Calculated properties

rev-vdW-DF2 predicts that adsorbed Si2Cl6 on Si-terminated NbSi2(10-12) carrying 5.2 pre-adsorbed Br per nm² (supercell area of 1.53 nm²) (remark: the surface itself rearranges) has a Cl-Si bond length of the adsorbed species of 2.05 Å and a silicon–silicon bond length in the adsorbate of 2.34 Å.